Computed values

At the DFT (PBEsol) level, orthorhombic MgSnH3 in Cmcm (at a pressure of 8 GPa) shows a DOS within ~0.2 eV of E_F of 0.165 states/eV per atom. According to DFT-LDA, orthorhombic Co4HfNbSi4 in Cmmm ((010) in-plane biaxial strain of +0.8%) has a DOS within ~0.2 eV of E_F of 0.509 states/eV per atom, an E(ε) − E(0) of 1.998 meV per atom and an average in-plane stress (tensile positive) of 3.061 GPa. At the DFT (PBE) level, rock salt CdTe shows a DOS within ~0.2 eV of E_F of 0.422 states/eV per atom and an average band velocity magnitude at E_F of 5.301 10⁵ m/s. At the DFT (PBEsol) level, NbN in P63mc shows a DOS within ~0.2 eV of E_F of 0.297 states/eV per atom and an average band velocity magnitude at E_F of 3.532 10⁵ m/s. At the DFT (PBE) level, TiSi in Cmmm (-1.5% biaxial strain in the (001) plane) shows a DOS within ~0.2 eV of E_F of 0.544 states/eV per atom, an E(ε) − E(0) of 3.739 meV per atom and an average in-plane stress (tensile positive) of -3.080 GPa. According to revPBE+D3(BJ), MgCuO2 in P4mm (on the lattice of MgSnO2) (remark: doubtful) has a DOS within ~0.2 eV of E_F of 0.196 states/eV per atom. At the vdW-DF-C09 level, orthorhombic AgCuNiSn in Pmm2 (+3% uniaxial deformation along [001], cell otherwise fixed) shows a DOS within ~0.2 eV of E_F of 0.449 states/eV per atom. At the PBE+D3(BJ) level, trigonal Pb3SiGe4 in P3m1 (fixed Sn3SiGe4 cell) shows a DOS within ~0.2 eV of E_F of 0.111 states/eV per atom. At the LAK level, trigonal NbWSe3Te in P3m1 ((0001) in-plane biaxial strain of +2%) shows a DOS within ~0.2 eV of E_F of 0.514 states/eV per atom. At the DFT (PBE) level, Si2GeSn in R3m shows a DOS within ~0.2 eV of E_F of 0.062 states/eV per atom. According to DFT-LDA, MnFe2Ni3 in P2/m (-0.75% biaxial strain in the (001) plane) has a DOS within ~0.2 eV of E_F of 1.182 states/eV per atom, a spin polarization near the Fermi level of 22.32 % and a highest spin moment of any atom of 2.243 Bohr magnetons. At the DFT (PBEsol) level, orthorhombic PtNiGeSi in Pmc21 ((001) in-plane biaxial strain of -0.5%) shows a DOS within ~0.2 eV of E_F of 0.249 states/eV per atom, an E(ε) − E(0) of 0.537 meV per atom and an average in-plane stress (tensile positive) of -1.289 GPa. At the PBEsol+D3(BJ) level, trigonal Hg2BiBr in P3m1 shows a DOS within ~0.2 eV of E_F of 0.475 states/eV per atom and an average band velocity magnitude at E_F of 5.667 10⁵ m/s. At the DFT (PBEsol) level, GeW2 in I4/mmm shows a DOS within ~0.2 eV of E_F of 0.838 states/eV per atom and an average band velocity magnitude at E_F of 3.984 10⁵ m/s. At the r2SCAN meta-GGA level, rhombohedral TiWVC2 in R3m ((0001) in-plane biaxial strain of +3.6%) shows a DOS within ~0.2 eV of E_F of 0.385 states/eV per atom, an E(ε) − E(0) of 41.12 meV per atom and an average in-plane stress (tensile positive) of 15.82 GPa. At the DFT (PBEsol) level, tetragonal Sn3C2Ge in I-4m2 (uniaxial [110] strain of -1%) (remark: doubtful) shows a DOS within ~0.2 eV of E_F of 0.130 states/eV per atom.